Calculations on AgAuSe [Pbcm] with r2SCAN+rVV10 yield a net spin moment of 0.00 μB per atom.
With DFT-PBEsol, we obtain for Be₂PdPt [I4/mmm] a net spin moment of 0.00 μB per atom.
Calculations on I-Cu₂S₄W [I4̄2m] with DFT-r2SCAN yield a net spin moment of 0.00 μB per atom.
With r2SCAN+rVV10, we obtain for O₂Pb [P3̄m1] a net spin moment of 0.00 μB per atom.